Computed values

DFT-PBEsol predicts that MgCuTe2 in #38 has a formation energy per atom of -0.29 eV atom⁻¹. DFT (LDA) predicts that ordered Bi2Se1.5S0.5Te in #6 (remark: doubtful: it includes the strain energy of another functional's geometry) has a formation energy per atom of -0.28 eV atom⁻¹. hybrid DFT (HSE06) predicts that Ca3Cd2Sb4 in #12 has a formation energy per atom of -0.76 eV atom⁻¹. PBEsol+D3(BJ) predicts that KNa2BN2 in #139 has a formation energy per atom of -0.77 eV atom⁻¹. PET-MAD-S 1.6 (machine-learned potential) predicts that YInN2 in #31 has a formation energy per atom of -0.89 eV atom⁻¹. DFT-PBEsol gives Cu2Si in #71 a formation energy per atom of -0.05 eV atom⁻¹. DFT (r2SCAN) predicts that Li4S3OH4 in #6 has a formation energy per atom of -1.05 eV atom⁻¹. DFT-PBEsol gives CrMo2Si in #40 a formation energy per atom of -0.33 eV atom⁻¹. r2SCAN+rVV10+SOC predicts that Cu5Ag3 in #38 has a formation energy per atom of 0.13 eV atom⁻¹. hybrid DFT (HSE06) gives Mg2Zn4Se5Te in #156 a formation energy per atom of -0.99 eV atom⁻¹. DFT (LDA) predicts that K2CaCdP2 in P-4m2 has a formation energy per atom of -0.73 eV atom⁻¹. rSCAN predicts that BeCu2PbTe4 in #82 (remark: doubtful: it includes the strain energy of another functional's geometry) has a formation energy per atom of -0.20 eV atom⁻¹. hybrid DFT (HSE06) gives Sr2Zn4GaSnGe2 in #38 a formation energy per atom of -0.39 eV atom⁻¹. PET-OMat-S (machine-learned potential) gives TiSn3S7Se in #160 a formation energy per atom of -0.56 eV atom⁻¹. revTPSS predicts that TiRu6Rh in #225 has a formation energy per atom of -0.08 eV atom⁻¹. MACE-MPA-0 (machine-learned potential) gives CoNiAl2 in #8 a formation energy per atom of -0.51 eV atom⁻¹. DFT-PBEsol predicts that TiNbCSi in Pmm2 has a formation energy per atom of -0.33 eV atom⁻¹. vdW-DF-C09 gives Ca2ZnO2ClBr in #107 a formation energy per atom of -2.54 eV atom⁻¹. DFT-PBEsol predicts that Cs2MoOF5 in #107 has a formation energy per atom of -2.69 eV atom⁻¹. DFT-PBEsol predicts that Ag2HfWO6 in #148 has a formation energy per atom of -1.90 eV atom⁻¹. AM05 predicts that MoAlC in #129 (remark: doubtful: it includes the strain energy of another functional's geometry) has a formation energy per atom of 0.10 eV atom⁻¹. r2SCAN+SOC gives TiRu2PtAl2 in Cmmm a formation energy per atom of -0.96 eV atom⁻¹. DFT (r2SCAN) gives OsC4O4 in #72 (remark: doubtful: it includes the strain energy of another functional's geometry) a formation energy per atom of -0.70 eV atom⁻¹. DFT-PBEsol gives Sc2YN3 in #164 a formation energy per atom of -1.98 eV atom⁻¹.